Calculations on Au5Zn2 [C2/c] with r²SCAN yield an average volume of gold atoms by Bader partitioning of 18.8 Å^3 and an average volume of zinc atoms by Bader partitioning of 11.2 Å^3.
With r²SCAN+rVV10, we obtain for In3Te [Pmmn] a 5s-projected local density of states at the Fermi level per eV per indium atom of 0.088, a 5p-projected local density of states at the Fermi level per eV per indium atom of 0.27, a 5s-projected local density of states at the Fermi level per eV per tellurium atom of 0.041 and a 5p-projected local density of states at the Fermi level per eV per tellurium atom of 0.27.
With r²SCAN, we obtain for CuTi2S4 [R-3m, #166] an E_f of -1.34 eV atom⁻¹.
Calculations on ZrNb3Ir6 [P21/m, #11] with r²SCAN yield a resistivity–mean free path product along the worst axis of 24.5 ×10⁻¹⁶ Ω m².
With r²SCAN + spin-orbit coupling, we obtain for Ta2Co2Zn [P4/mbm] an orbital moment per Ta atom (M ∥ c) of 0.000 Bohr magnetons, an orbital moment per Co atom (M ∥ c) of 0.040 Bohr magnetons, a m_orb(Ta) for M ∥ a of -0.004 Bohr magnetons and a m_orb(Co) for M ∥ a of 0.044 Bohr magnetons.
With r²SCAN, we obtain for Ba6ZnGa2 [Immm, #71] an E_f of -0.21 eV atom⁻¹.
Calculations on GaAsO3 [R3m, #160] with r²SCAN shifted to the HSE06 gap yield a refractive index extrapolated to infinite wavelength of 1.92, an optical permittivity ε_opt of 3.69, an index of refraction at 589 nm of 1.96, a long-wavelength birefringence of 0.033, a birefringence at a wavelength of 589 nm of 0.038 and a V_d of 40.
Calculations on K3Cu2FeCl9 [P-3m1, #164] with r²SCAN+U yield a magnetic moment per atom of 0.27 Bohr magnetons per atom.